Task: estimate the HSE03 result for ScHI2 (R3m) (under +4.5% shear between [1-100] and [0001]) (remark: doubtful).
Answer: CBM effective mass 1.01 mₑ